CdPbSrO2Cl2 (Cm), neutral Sr vacancy, 28-atom supercell by HISS => calculated largest energy gap near the Fermi level 3.036 eV, calculated energy separation between the highest filled and lowest empty states 0.783 eV, cell spin magnetic moment 2 Bohr magnetons, highest spin magnetic moment among all atomic sites 0.373 Bohr magnetons
Co7Fe (Fm-3m), neutral Fe vacancy, in the iron-rich limit, using a cell of 32 atoms by r2SCAN => defect formation energy 2.0 eV